Computed values

amorphous In-Ga oxide (In:Ga = 1:2), O atom (bonded to 2 In and 2 Ga; 2.43 Å from the defect) at an O vacancy holding one H (charge +1; as H on metal; the missing O was bonded to 3 In and 1 Ga; nearest metals Ga at 1.9 Å, In at 2.1 Å, In at 2.3 Å, In at 2.7 Å and In at 3.6 Å) by LAK on r2SCAN geometries (remark: such values missed their lab check; a learned potential made the glass) => quadrupole coupling C_Q of ¹⁷O 2.85 MHz